Computed values

r²SCAN+rVV10 run on C12H10Cl2N2S2 in Cc, no. 9 finished: elastic constant (C11) = 16.7 GPa, elastic constant (C12) = 13.8 GPa, elastic constant (C13) = 8.9 GPa, elastic constant (C22) = 39.9 GPa, elastic constant (C23) = 6.0 GPa, elastic constant (C33) = 16.7 GPa
r²SCAN+rVV10 run on Na2(HPO3F)2·5H2O in C2/c, no. 15 finished: elastic constant (C11) = 64.0 GPa, elastic constant (C12) = 25.8 GPa, elastic constant (C13) = 18.0 GPa, elastic constant (C22) = 34.5 GPa, elastic constant (C23) = 12.3 GPa, elastic constant (C33) = 28.0 GPa
r2SCAN meta-GGA run on Fe6 Ge2 N1 in P4/mmm, no. 123 finished: elastic constant (C11) = 282 GPa, elastic constant (C12) = 67.3 GPa, elastic constant (C13) = 130 GPa, elastic constant (C33) = 179 GPa, elastic constant (C44) = 72.5 GPa, elastic constant (C66) = 69.2 GPa
r2SCAN meta-GGA run on As1 C2 In1 Sc4 in P-6m2, no. 187 finished: elastic constant (C11) = 185 GPa, elastic constant (C12) = 67.7 GPa, elastic constant (C13) = 44.2 GPa, elastic constant (C33) = 213 GPa, elastic constant (C44) = 55.4 GPa
r2SCAN meta-GGA run on P7 Sn1 in P2_1/c, no. 14 finished: elastic constant (C46) = 3.5 GPa
r2SCAN meta-GGA run on SrCa2ZnF8 in P2/m (remark: elastically unstable) finished: elastic constant (C44) = -4.2 GPa, elastic constant (C55) = 26.4 GPa, elastic constant (C66) = 50.0 GPa, elastic constant (C15) = 3.7 GPa, elastic constant (C25) = 7.1 GPa, elastic constant (C35) = -1.8 GPa
r2SCAN meta-GGA run on C4 F2 O2 Tl1 in P-1, no. 2 finished: elastic constant (C45) = 1.8 GPa, elastic constant (C46) = -1.9 GPa, elastic constant (C56) = -2.0 GPa
r²SCAN+rVV10 run on C5H16NO5P in P-1, no. 2 finished: elastic constant (C45) = -1.0 GPa, elastic constant (C46) = 0.7 GPa, elastic constant (C56) = -0.8 GPa
r2SCAN meta-GGA run on Au1 Ni5 Zn6 in Cmmm, no. 65 finished: elastic constant (C11) = 226 GPa, elastic constant (C12) = 122 GPa, elastic constant (C13) = 145 GPa, elastic constant (C22) = 227 GPa, elastic constant (C23) = 142 GPa, elastic constant (C33) = 199 GPa
r2SCAN meta-GGA run on La2 N6 Sr1 Ta2 in I4/mmm, no. 139 finished: elastic constant (C11) = 261 GPa, elastic constant (C12) = 136 GPa, elastic constant (C13) = 69.2 GPa, elastic constant (C33) = 217 GPa, elastic constant (C44) = 61.4 GPa, elastic constant (C66) = 136 GPa
r2SCAN meta-GGA run on K4 Na1 Np3 O12 in Im-3m, no. 229 finished: elastic constant (C11) = 171 GPa, elastic constant (C12) = 37.3 GPa, elastic constant (C44) = 31.2 GPa
r²SCAN+rVV10 run on Ca2MgSb2 in Cmc21 finished: elastic constant (C44) = 20.5 GPa, elastic constant (C55) = 33.3 GPa, elastic constant (C66) = 36.5 GPa
r2SCAN meta-GGA run on Cd1 O11 P4 in P-1, no. 2 finished: elastic constant (C44) = 23.0 GPa, elastic constant (C55) = 22.2 GPa, elastic constant (C66) = 15.4 GPa, elastic constant (C14) = 3.2 GPa, elastic constant (C15) = -1.3 GPa, elastic constant (C16) = 0.3 GPa
r2SCAN meta-GGA run on BaSrIn2Sn2 in P63/mmc finished: elastic constant (C11) = 76.2 GPa, elastic constant (C12) = 29.6 GPa, elastic constant (C13) = 22.3 GPa, elastic constant (C33) = 46.1 GPa, elastic constant (C44) = 31.4 GPa
r2SCAN meta-GGA run on Al1 Ni4 U1 in F-43m, no. 216 finished: elastic constant (C11) = 249 GPa, elastic constant (C12) = 137 GPa, elastic constant (C44) = 82.0 GPa
r2SCAN meta-GGA run on Cu2 In2 Sn1 in C2/c, no. 15 finished: elastic constant (C11) = 110 GPa, elastic constant (C12) = 51.9 GPa, elastic constant (C13) = 54.0 GPa, elastic constant (C22) = 93.3 GPa, elastic constant (C23) = 60.0 GPa, elastic constant (C33) = 105 GPa
r2SCAN meta-GGA run on Hf6 Sn2 Zn1 in P-62m, no. 189 finished: elastic constant (C11) = 222 GPa, elastic constant (C12) = 78.4 GPa, elastic constant (C13) = 90.0 GPa, elastic constant (C33) = 154 GPa, elastic constant (C44) = 85.6 GPa
r2SCAN meta-GGA run on MgZrAu2 in Fm-3m finished: elastic constant (C11) = 156 GPa, elastic constant (C12) = 113 GPa, elastic constant (C44) = 50.8 GPa
r²SCAN+rVV10 run on Ag2 Ba1 Se3 Sn1 Te1 in P1, no. 1 finished: elastic constant (C45) = 1.4 GPa, elastic constant (C46) = -4.7 GPa, elastic constant (C56) = 2.4 GPa
r2SCAN meta-GGA run on Ta2MoFe in Fm-3m finished: elastic constant (C11) = 407 GPa, elastic constant (C12) = 127 GPa, elastic constant (C44) = 90.1 GPa
r2SCAN meta-GGA run on Mo1 Ru5 Zr6 in Cmmm, no. 65 finished: elastic constant (C44) = 63.7 GPa, elastic constant (C55) = 64.5 GPa, elastic constant (C66) = 128 GPa
r2SCAN meta-GGA run on Pd5 Se1 Sn1 in P4/mmm, no. 123 finished: elastic constant (C11) = 178 GPa, elastic constant (C12) = 120 GPa, elastic constant (C13) = 126 GPa, elastic constant (C33) = 167 GPa, elastic constant (C44) = 47.8 GPa, elastic constant (C66) = 14.5 GPa
r2SCAN meta-GGA run on Bi1 O6 Ta1 Zr1 in P-31c, no. 163 finished: elastic constant (C11) = 297 GPa, elastic constant (C12) = 142 GPa, elastic constant (C13) = 98.2 GPa, elastic constant (C33) = 153 GPa, elastic constant (C44) = 71.8 GPa, elastic constant (C15) = 18.4 GPa
r2SCAN meta-GGA run on Cr5 S8 in C2/m, no. 12 finished: elastic constant (C46) = -2.6 GPa